Simulation summary

Crystal; Symmetry; System; Method; Remark; Result
Cu2O; Pn-3m; interstitial H; r2SCAN with HSE06 band edges; spin-orbit coupling matters here, and is left out; "trap level Et − Ev (1+/0) 0.89 eV; trap depth Ec − Et (1+/0) 1.15 eV"
amorphous oxide with a metal composition of In:Ga:Zn = 2:1:3; -; "O atom (bonded to 1 Ga and 2 Zn; 1.83 Å from the defect) at interstitial H (charge +1; as a hydroxyl; nearest metals Zn at 2.3 Å, Zn at 2.5 Å, Zn at 2.5 Å, Zn at 2.6 Å and Ga at 2.8 Å)"; HSE06 on r2SCAN geometries; "such values missed their lab check; a learned potential made the glass"; oxygen-17 quadrupolar coupling C_Q 4.76 MHz
Ir(acac)(CO)2* → Ir(acac)(CO)* + CO* on Ir(111) with 3.7 NH nm⁻² preadsorbed; -; 1.61 nm² cell, acac: acetylacetonate; harmonic transition-state theory on RPBE//rev-vdW-DF2; "the layer has a lower arrangement that the search missed; the search may have missed a lower arrangement of the layer; may be too fast, as any rise to the separated fragments isn't counted"; "log10 of the forward rate constant in s⁻¹ at 200 °C 7.9; log10 of the forward rate constant in s⁻¹ at 300 °C 8.8; log10 of the forward rate constant in s⁻¹ at 400 °C 9.5; log10 γ (reaction probability per gas-phase collision with the surface, no blocking by the layer, 300 °C) -7.0"
vacant O site near the junction of HfO2 with the (001) surface of Si; -; 2.7 Å into the amorphous HfO2 from interface 1, the upper (001) face of Si against HfO2, total charge 0, reaction: the O vacancy + H2 → 2 H on its cations; DFT-HSE06; "one path at one site in one model; the H2 is bound to the site; a doubtful saddle; no saddle lies above both ends; not checked against measurements"; relative energy of the transition state (zero: separated neutral site and H2 gas molecule) 0.65 eV
Cs adatom on free-standing 1H-MoSe2 monolayer with a Mo monovacancy; -; -; RPBE on r2SCAN+rVV10 geometries; the same calculation in r2SCAN+rVV10 missed its lab check; "binding energy at the most stable site, relative to the free atom (positive = bound) 2.39 eV; ΔETS for atom permeation, referenced to the gas-phase atom 2.68 eV; ΔE_min (ref. adatom on pristine sheet) -1.39 eV; transition-state energy of through-layer migration, adatom on the pristine layer as reference 3.68 eV"
alpha-Al2O3; R-3c; defect pair of Al-site Si and Al-site C, charge -1, C1 symmetry, local vibrational mode: the 2nd highest of 5; DFT-r2SCAN; its lab check passed, but had no case like this; "harmonic wavenumber 1056 cm^-1; harmonic vibrational wavenumber after ¹²C → ¹³C isotopic substitution of the defect's C 1055 cm^-1; harmonic LVM frequency ω with ³⁰Si instead of ²⁸Si as the defect Si atom 1043 cm^-1"
amorphous oxide of Ga and Zn in the atomic ratio 2:1; -; "Zn atom (neighbours O at 1.89, 1.96, 1.96 and 1.99 Å; nearest metal Ga at 2.83 Å), melt-quench model no. 6, without defects"; HSE06 ΔSCF on r2SCAN geometries; "not checked against measurements; a learned potential made the glass"; Zn 2p XPS binding energy shift vs. the mean over Zn atoms in the defect-free film -0.13 eV
clean cobalt (0001) surface; -; ordered monolayer of the thiol C6H5F9S (R-SH → RS* + ½ H2, R = 1H,1H,2H,2H-perfluorohexyl), 3.17 molecules/nm², 1 per cell; BEEF-vdW on rev-vdW-DF2 geometries; "not checked against measurements; uncertain by about 0.2 μB"; adsorption-induced change in the spin magnetic moment of the ferromagnetic slab -0.5 μB per molecule
tetragonal (P42/nmc) ZrO2 with Y on 6.25% of the cation sites and Cl on 3.12% of the anion sites; -; stress-free, one quasi-random Zr30Y2O62Cl2 cell; r2SCAN+rVV10; this method missed its lab check; ΔE relative to the polar Pca2_1 phase 30.9 meV per formula unit
amorphous oxide of Ga and Zn in the atomic ratio 5:1; -; "O atom (neighbours Ga at 1.85 Å (which has 4 O), Ga at 1.88 Å (3 O), Zn at 2.18 Å (5 O); 2.71 Å from the defect) at an O vacancy (charge 0; the missing O was bonded to 3 Ga; nearest metals Ga at 1.5 Å, Ga at 1.9 Å, Ga at 2.5 Å, Ga at 3.1 Å and Ga at 3.5 Å), 1 eV broadening applied, energy calibrant: measured ZnO peak"; r2SCAN with a full core hole; "such values missed their lab check; a learned potential made the glass"; "O K-edge absorption onset at a cross section of 0.25 Mb 532.27 eV; center of gravity of the O K-edge absorption from 528 to 548 eV 538.28 eV; 1st peak energy in O K-XANES (of 2 peaks) 534.3 eV; E_peak (O K-edge XAS, 2nd of 2 peaks) 537.2 eV"
Ta in place of Hf paired with N in place of O at the 180° domain wall on (100) in polar orthorhombic (Pca21) HfO2; -; tetragonal pattern inverted, polar layers in register, defect in charge state 0 at (0, 0, 0) and (0.25, -0.25, 0.25) (non-polar parent cell), 3-fold O site, wall coverage 1 per 51 Å²; LDA on r2SCAN+rVV10 geometries; not checked against measurements; abs(E_domain 1 − E_domain 2) of the defect 0.000 eV
CF2/Si(100)-(2×1)-Br (one Br bonded to each dimer atom); -; molecularly adsorbed at 0.85 per nm²; RPBE-D3//r2SCAN+rVV10; "not checked against measurements; at best metastable, as a reacted form is lower in r2SCAN+rVV10"; adsorption energy, negative when adsorption is favourable -0.10 eV
tetragonal VAl3; I4/mmm; D0₂₂-type, [010] shear on (001), only the resolved shear stress nonzero; RPBE; "not checked against measurements; in r2SCAN an instability sets in before the peak"; engineering shear strain γm corresponding to the stress maximum 26.4 %
ligand-exchange intermediate for Ir(CH3)3F3(g) + Al(CH3)3(g) → Ir(CH3)4F2(g) + Al(CH3)2F(g); -; doublet, whose only reacting bonds are the old Al-C and the new Al-F, off the path; ωB97X-D3(BJ); -; "separation of the aluminum and fluorine atoms between which the reaction forms a bond 1.69 Å; Al–F Mayer BO (bond made in the reaction) 0.92"
(-111)-oriented monoclinic HfO2 after surface hydroxylation (2.3 × 10¹⁴ terminal and 2.3 × 10¹⁴ bridging OH groups/cm²); -; C atom (bonded to H and C, and to Hf of the surface) of intact adsorbed C2H2, surface coverage 0.76 nm⁻²; HSE06 ΔSCF on r2SCAN+rVV10 geometries; "its lab check passed, but had no case like this; a bond of the surface opens"; C 1s BE (vs. E_vac of the adsorbate-free surface, one-point calibration to experiment) 287.75 eV
Si_1 on W(211); -; -; transition-state theory on RPBE with PBEsol's prefactor; the same calculation in r2SCAN+rVV10 missed its lab check on barriers; "single-path hopping rate in the second most favorable direction at 25 °C 1.5e-15 s⁻¹; single-path hopping rate in the second most favorable direction at 100 °C 5e-10 s⁻¹; single-path hopping rate in the second most favorable direction at 250 °C 0.0010 s⁻¹; single-path hopping rate in the second most favorable direction at 400 °C 3.2 s⁻¹"
porous organosilicate glass (SiCOH) with a CH3:Si ratio of 2:3 (Si27C18O45H54 model); -; reaction Si-O + H2S → Si-SH + H-O of one molecule with one Si-O bond, at the TS for cleavage of one typical Si–O bond (length 1.61 Å, Si–O–Si angle 149°, Si center bound to 4 O, departing O to 2 Si); r2SCAN+rVV10; the glass is a bond-switching model; "Bader charge on Si at the site of attack 3.14 e; net atomic charge of the leaving O from Bader analysis -1.54 e; Bader effective charge of the S atom originating from the molecule -0.48 e; q_Bader(transferred H) 0.55 e"
cubic GaSb; -; defect pair of H at an interstitial site and Ga-site Zn, charge-state-specific ground-state geometry; DFT-r2SCAN; not checked against measurements; "defect relaxation volume for q = 0 10.7 Å³; biaxial strain coefficient of the formation energy, (001) plane, tensile strain positive, charge state q = 0 -41 meV/%; lowest slope of formation energy vs. tensile strain among defect orientations, uniaxial stress along [110], charge 0 -24 meV/%; strain derivative of the defect formation energy for uniaxial stress along [110] (tensile strain positive), charge state 0, maximum over defect orientations -16 meV/%"
monoclinic Ga2O3; -; O-site Br, O site (CN = 3, two octahedral Ga neighbors), defect charge +1, defect density 1e20 cm^-3, carrier scattering of phonons excluded, mean over crystal directions; HSE06 (partly with r2SCAN force constants) + T-matrix and Boltzmann transport; "the same calculation in r2SCAN missed its lab check on dopants that give free carriers; the defect's scattering is probably a little low"; phonon thermal conductivity at 300 K with defect-induced force-constant changes but no mass difference 14.0 W/(m·K)
LiNbO3-type LiTaO3; -; Ta-site Ba; r2SCAN with HSE06 band edges; a further charge may be stable; "maximum stable charge state, q_max 3 e; lowest stable charge state q -3 e"
Si vacancy (V_Si) near the Al2O3/4H-SiC(0001) interface; -; 4.0 Å from the Al2O3/4H-SiC(000-1) interface (C face, interface 2), on the SiC side, site bonded to 4 C; DFT-HSE06; "one site in one model; the defect moves or rebonds away from this site; includes a wider rearrangement of the stack; involves a charge that breaks a bond of the interface's own; not converged with the cell's size; this method missed its lab check"; "-2/-3 trap level above the valence band edge of amorphous Al2O3 4.94 eV; EC − Et (-2/-3, a-Al2O3) 0.50 eV"
the gas-phase dissociation LaH(iPr)2 → LaH(iPr) + iPr; -; -; B2GP-PLYP-D3(BJ)//ωB97X-D3(BJ); not checked against measurements; bond dissociation energy (BDE) at 0 K 2.52 eV
cubic ZrC; Fm-3m; migration of the Mo interstitial; DFT-r2SCAN; not checked against measurements; "migration barrier in all three dimensions 1.01 eV; transition-state solution energy of Mo, highest saddle, vs. elemental bulk Mo 9.32 eV"
hydroxylated (-111) face of monoclinic-phase ZrO2 bearing 4.5 bridging OH groups per square nanometer; -; Hf atom (bonded to 3 N and 2 C, and to 2 O of the surface) of intact adsorbed HfCp(NMe2)3, surface coverage 0.75 nm⁻²; r2SCAN ΔSCF on r2SCAN+rVV10 geometries; "its lab check passed, but had no case like this; partly dissociated, with a bond stretched by over 18%; its calibration, in a metal, may not carry over; at best metastable, as a reacted form is lower; a bond of the surface opens; less sure for a transition metal in a compound"; Hf 4f7/2 BE (vs. E_vac of the adsorbate-free surface, one-point calibration to experiment) 20.65 eV